Computed values

DFT-r2SCAN run on AgPtCu10 (I4/mmm) finished: density of states within about 0.4 eV of the Fermi energy = 0.269 states/eV per atom, isotropic shear modulus μ (Hill approximation) = 43.70 GPa, polycrystalline Young's modulus (Hill) = 120.4 GPa, ΔE_mix vs. P4/mmm AgCu5 and P4/mmm PtCu5 = -1.063 meV atom⁻¹, ν (Hill average) = 0.377, longitudinal wave velocity of the polycrystalline aggregate = 4.578 km/s
DFT-PBEsol run on rocksalt ScSe (Fm-3m, cubic) finished: density of states within about 0.4 eV of the Fermi energy = 0.601 states/eV per atom
OFR2 run on Ti5VC3N3 (Pm), neutral C vacancy (next to 5 Ti and 1 V), 24-atom cell finished: density of states within about 0.4 eV of the Fermi energy = 0.433 states/eV per atom
DFT-PBEsol run on Ta3Sn (Pm-3n), W substituting for Ta, 1 in 24 finished: density of states within about 0.4 eV of the Fermi energy = 0.952 states/eV per atom
optB88-vdW run on palladium platinum arsenide PdPtAs4 (P21/c, monoclinic) finished: density of states within about 0.4 eV of the Fermi energy = 0.177 states/eV per atom
r2SCAN+SOC run on hafnium phosphide Hf3P (I-4, tetragonal) finished: density of states within about 0.4 eV of the Fermi energy = 0.614 states/eV per atom
DFT-PBEsol run on intermetallic Sr2Au5Al5 (Pmmm, orthorhombic), palladium-on-gold substitution (next to 6 Al), substitution level 1/10 finished: density of states within about 0.4 eV of the Fermi energy = 0.399 states/eV per atom
DFT-PBEsol run on AuIn2 (I4/mcm) finished: density of states within about 0.4 eV of the Fermi energy = 0.355 states/eV per atom
WC run on intermetallic Pd2In3 (P-3m1, trigonal), hafnium-on-palladium substitution, substitution level 1/12 finished: density of states within about 0.4 eV of the Fermi energy = 0.365 states/eV per atom
DFT-r2SCAN run on FeZn13 (C2/m), Ga substituting for Zn (site 1 of 5), 3.85% Ga finished: density of states within about 0.4 eV of the Fermi energy = 0.275 states/eV per atom
DFT-HSE06 run on iron germanide FeGe2 (I4/mcm, tetragonal), hafnium-on-iron substitution, substitution level 1/8 finished: density of states within about 0.4 eV of the Fermi energy = 0.266 states/eV per atom, spin polarization around the Fermi energy = 17.79 %, largest atomic spin magnetic moment = 2.742 μB
r2SCAN+SOC run on lanthanum platinum hafnium germanide La2Pt3HfGe4 (P-4m2, tetragonal) finished: density of states within about 0.4 eV of the Fermi energy = 0.350 states/eV per atom
OFR2 run on Fe2Ga2IrRuTi2 (P-4m2, tetragonal) finished: density of states within about 0.4 eV of the Fermi energy = 0.716 states/eV per atom, spin polarization around the Fermi energy = -29.48 %, largest atomic spin magnetic moment = 0.410 μB
DFT-r2SCAN run on Pd3InSn2 (C2/m) finished: density of states within about 0.4 eV of the Fermi energy = 0.434 states/eV per atom
DFT-PBEsol run on As2C2HfTa3 (P3m1, trigonal) finished: density of states within about 0.4 eV of the Fermi energy = 0.263 states/eV per atom
DFT-r2SCAN run on FeSi-type AlPt, niobium-on-platinum substitution, substitution level 1/16 finished: density of states within about 0.4 eV of the Fermi energy = 0.307 states/eV per atom
MS-PBEl run on intermetallic MgZnGa (P-6m2, hexagonal) finished: density of states within about 0.4 eV of the Fermi energy = 0.293 states/eV per atom
SCAN+rVV10 run on intermetallic V2Pd3 (I4/mmm, tetragonal) finished: density of states within about 0.4 eV of the Fermi energy = 0.902 states/eV per atom
DFT-PBEsol run on intermetallic Hf5Co2Pt (Fmmm, orthorhombic), gold-on-platinum substitution, substitution level 1/4 finished: density of states within about 0.4 eV of the Fermi energy = 1.079 states/eV per atom
DFT-HSE06 run on intermetallic HfZr2Ga2 (P4/mbm, tetragonal), zinc-on-gallium substitution, substitution level 1/12 finished: density of states within about 0.4 eV of the Fermi energy = 0.856 states/eV per atom
DFT-PBEsol run on intermetallic Sc4CoRh5Sn4 (Pm, monoclinic) finished: density of states within about 0.4 eV of the Fermi energy = 0.483 states/eV per atom, ΔE_mix vs. R3m Sc2Rh3Sn2 and R3m Sc2Co3Sn2 = 4.878 meV atom⁻¹
vdW-DF3-opt1 run on intermetallic YAg4Al8 (C2/m, monoclinic), neutral vacancy on the aluminum sublattice (12-fold site), 26 atoms/cell finished: density of states within about 0.4 eV of the Fermi energy = 0.290 states/eV per atom
DFT-HSE06 run on intermetallic BaMg2Au2 (I4/mmm, tetragonal), neutral vacancy on the gold sublattice, 25 atoms/cell finished: density of states within about 0.4 eV of the Fermi energy = 0.449 states/eV per atom
DFT-PBEsol run on AcMnOTe2 (C2/m, monoclinic), neutral interstitial hydrogen, 30 atoms/cell (remark: not the ground state) finished: density of states within about 0.4 eV of the Fermi energy = 0.351 states/eV per atom, spin polarization around the Fermi energy = 30.94 %, total magnetic moment per cell = 23.5 μB, largest atomic spin magnetic moment = 3.722 μB
DFT-HSE06 run on niobium sulfide Nb3S4 (P63/m, hexagonal), zinc-on-niobium substitution, substitution level 1/12 finished: density of states within about 0.4 eV of the Fermi energy = 0.225 states/eV per atom
HISS+SOC run on C5NbSi3W (P3m1, trigonal) finished: density of states within about 0.4 eV of the Fermi energy = 0.214 states/eV per atom
DFT (LDA) run on In4AlPSb4 (R3m) finished: density of states within about 0.4 eV of the Fermi energy = 0.060 states/eV per atom
rMS-RPBEl run on Hf3S3Se2Te (P3m1) (remark: doubtful) finished: density of states within about 0.4 eV of the Fermi energy = 0.170 states/eV per atom
DFT-r2SCAN run on iron germanide Fe3Ge (Fm-3m, cubic), manganese-on-germanium substitution, substitution level 1/8 finished: density of states within about 0.4 eV of the Fermi energy = 0.759 states/eV per atom, spin polarization around the Fermi energy = -47.13 %, total magnetic moment per cell = 61.28 μB, largest atomic spin magnetic moment = 3.188 μB
r2SCAN+rVV10 run on ordered PtSe1.2Te0.8 (P-3m1, trigonal) finished: density of states within about 0.4 eV of the Fermi energy = 0.329 states/eV per atom
vdW-DF2 run on lanthanum rhodium platinum phosphide La2Rh3PtP4 (C222, orthorhombic), neutral interstitial carbon, 30 atoms/cell finished: density of states within about 0.4 eV of the Fermi energy = 0.409 states/eV per atom
DFT-HSE06 run on ScZr4Ni5Sn5 (R3m), neutral Sn vacancy (site 3 of 5), 45-atom cell (remark: doubtful: the average over energy may be far from the value at the Fermi level itself, and can even change the other way) finished: density of states within about 0.4 eV of the Fermi energy = 0.258 states/eV per atom